Calculated properties

Zn-Hf co-doped h-BN-like AlN (8.33% Zn, 8.33% Hf of cation sites), constrained to be planar (in-plane cell vectors of the wurtzite phase's (0001) plane scaled by +3% biaxial strain, one special quasi-random Al₄₀Zn₄Hf₄N₄₈ cell) was studied in r2SCAN+rVV10 (remark: not checked against measurements), where its lattice constant a equals 3.256 Å and its c-axis lattice constant equals 4.365 Å.

zinc blende GaN co-doped with 4.17% Li and 8.33% Ti on the cation sites (zero external stress, random alloy modelled by one Ga₄₂Ti₄Li₂N₄₈ SQS) was studied in r2SCAN+rVV10 (remark: not checked against measurements), where its lattice constant a equals 4.501 Å.

Within LDA, neodymium-doped TiO₂ anatase (2 Nd in place of titanium and 1 vacant oxygen site in 16 formula units) (most favorable arrangement found, cell and ions relaxed, space group Pm, axes referred to ideal anatase, a ≤ b) (remark: not checked against measurements; the anatase cell is partly reconstructed; functionals give different space groups) is found to have an a of 3.748 Å, a b lattice parameter of 3.793 Å, a c lattice parameter of 9.614 Å, a V/Z of 34.15 Å³ and a max(abs(α − 90°), abs(β − 90°), abs(γ − 90°)) of 1.7 degrees.

Within r²SCAN, AlN:Y (8.33 cat%), layered hexagonal structure with the layers fixed flat (in-plane cell vectors of the wurtzite phase's (0001) plane scaled by +1% biaxial strain, one special quasi-random Al₄₄Y₄N₄₈ cell) (remark: not checked against measurements) is found to have a lattice constant a of 3.202 Å and a c-axis lattice constant of 4.477 Å.

Within GGA-PBEsol, the planar-constrained layered hexagonal phase of Al₀.₆₇Sc₀.₃₃N with 4.17% of the cations replaced by Si and 4.17% of the anions by C (zero external stress, random alloy modelled by one Al₃₀Sc₁₆Si₂C₂N₄₆ SQS) (remark: not checked against measurements) is found to have a lattice constant a of 3.425 Å and a c-axis lattice constant of 4.298 Å.

rock salt AlN with Li on 8.33% of the cation sites and Hf on 16.7% of the cation sites (stress-free, one quasi-random Al36Hf8Li4N48 cell) was studied in r2SCAN+rVV10 (remark: not checked against measurements), where its lattice constant a equals 4.168 Å.

Within r²SCAN, layered hexagonal (held flat) GaN with Be on 8.33% of the cation sites and Ti on 8.33% of the cation sites (stress-free, one quasi-random Ga40Be4Ti4N48 cell) (remark: not checked against measurements) is found to have a lattice constant a of 3.271 Å and a c-axis lattice constant of 4.746 Å.

polar orthorhombic (Pca21) HfO2 with Sr on 6.25% of the cation sites and Ta on 12.5% of the cation sites (stress-free, one quasi-random Hf26Ta4Sr2O64 cell) was studied in LDA (remark: not checked against measurements), where its lattice constant a equals 5.192 Å, its unit-cell parameter b equals 4.991 Å and its c-axis lattice constant equals 5.042 Å.

layered hexagonal (held flat) AlN with Si on 6.25% of the cation sites and compensating vacancies on 2.08% of the cation sites (clamped to the wurtzite phase's (0001) plane at +1% biaxial strain, one quasi-random Al44Si3N48 cell) was studied in r2SCAN+rVV10 (remark: not checked against measurements), where its lattice constant a equals 3.126 Å and its c-axis lattice constant equals 4.359 Å.

layered hexagonal (held flat) AlN with Be on 4.17% of the cation sites and Sn on 4.17% of the cation sites (stress-free, one quasi-random Al44Be2Sn2N48 cell) was studied in GGA-PBEsol (remark: not checked against measurements), where its lattice constant a equals 3.299 Å and its c-axis lattice constant equals 4.203 Å.

Within r²SCAN, sphalerite-type Zn₀.₆₇Mg₀.₃₃O with Ga occupying 8.33% of the cation sublattice and compensating vacancies occupying 4.17% of it (zero external stress, random alloy modelled by one Zn₂₆Mg₁₆Ga₄O₄₈ SQS) (remark: not checked against measurements) is found to have a lattice constant a of 4.551 Å.

Within LDA, Sc-doped BaZrO₃ perovskite with 1 Sc on Zr sites and 1 interstitial hydrogen per 8 f.u. (cell relaxed to zero stress, most favorable configuration found, in space group Pm, pseudocubic coordinate system with a ≤ b ≤ c) (remark: not checked against measurements) is found to have an a of 4.122 Å, a b lattice parameter of 4.147 Å, a c lattice parameter of 4.168 Å, a V/Z of 71.25 Å³, an average bond angle at the anions bridging octahedra of 170.6 degrees and a max(abs(α − 90°), abs(β − 90°), abs(γ − 90°)) of 0.5 degrees.

N-substituted SrZrO₃ perovskite (2 N replacing O, 1 O vacancy, 8-f.u. cell) (stress-free P1 cell, most stable ordering found, pseudocubic frame with a ≤ b ≤ c) was studied in GGA-PBEsol (remark: not checked against measurements), where its a equals 4.085 Å, its b lattice parameter equals 4.100 Å, its c lattice parameter equals 4.114 Å, its V/Z equals 68.91 Å³, its average bond angle at the anions bridging octahedra equals 156.0 degrees and its max(abs(α − 90°), abs(β − 90°), abs(γ − 90°)) equals 0.4 degrees.

ZnO (wurtzite), Na content 16.7% and B content 16.7% of cation sites (zero external stress, random alloy modelled by one Zn₃₂Na₈B₈O₄₈ SQS) was studied in r²SCAN (remark: not checked against measurements), where its lattice constant a equals 3.209 Å and its c-axis lattice constant equals 5.142 Å.

zinc blende GaN co-doped with 2.08% Li and 4.17% Hf on the cation sites (zero external stress, random alloy modelled by one Ga₄₅Hf₂LiN₄₈ SQS) was studied in r²SCAN (remark: not checked against measurements), where its lattice constant a equals 4.520 Å.

ScN (scandium(III) nitride) (Fm3̄m, no. 225) was studied in GGA-PBEsol, where its a equals 4.467 Å. Measurements on it find a = 4.502 Å (rocksalt).